Calculated properties

According to r²SCAN, CsLa12Zn6Ge5AsO13 (Pm) has a volume of 20 Å³ per atom. According to r²SCAN, Pb2Zr11N10 (C2/m) has a density of 7.98 g/cm³, an energy above competing phases of 30 meV/atom, a cohesive energy of 6.75 eV/atom and a states at Fermi level of 0.22 per eV per atom. According to HSE, Ge2O3 (R-3) has a net moment of 0.0 μB per atom. At the r²SCAN level, the Ta2CSe(0001) surface (P-3m1) shows a work function of 4.8 eV. According to r²SCAN, the YRh2As(101) surface (Pnma) (remark: on (101), C next to Rh and Y, H to Rh) has a barrier to splitting gaseous CH4 in r2SCAN of 0.49 eV, a barrier to splitting adsorbed CH4 in r2SCAN of 0.75 eV and a transition-state energy for splitting CH4 in r2SCAN of 0.49 eV. According to r²SCAN, KGd(CO3)2 (R-3) (remark: the magnetic order is undecided) has a largest atomic moment of 6.86 μB, a magnetisation of 0.57 T and a lead of parallel spins over the best other order of 0.0 meV per magnetic atom. According to r2SCAN+rVV10, NaLiGa4 (Immm) has a bulk modulus of 47 GPa. At the r2SCAN+rVV10 level, Cs2Te2 (Cmmm) shows an energy of formation of -1.1 eV per atom. At the r2SCAN+rVV10 level, Zn35SnTe36 (P3m1) shows a theoretical band gap of 0.9 eV. According to r²SCAN, CaCdFeAlO5 (P212121) has a bulk modulus of 147 GPa. According to r²SCAN, the ScTiCN(001) surface (P4/mmm) (remark: on the ScN side of (001), N next to Sc, H to N and Sc) has a barrier to splitting gaseous NH3 in r2SCAN of 0.12 eV, a barrier to splitting adsorbed NH3 in r2SCAN of 0.64 eV and a transition-state energy for splitting NH3 in r2SCAN of 0.12 eV. According to r2SCAN+rVV10, the (011) surface of CaIr2B2 (Fddd) has a surface energy of 2.2 J/m².